Computed values

junction between GaAs$_{1-x}$P$_x$ (x = 0.375) and Al$_x$Ga$_{1-x}$As (x = 0.625), (001) orientation, at the in-plane lattice constant of GaAs by HSE06 + spin-orbit coupling -> conduction band offset ΔE$_c$ (positive if lower in the first layer) 0.0946 eV, valence band offset ΔE$_v$ (positive if lower in the second layer) 0.255 eV, calculated band gap E$_g$ of the first layer 1.61 eV, calculated band gap E$_g$ of the second layer 1.95 eV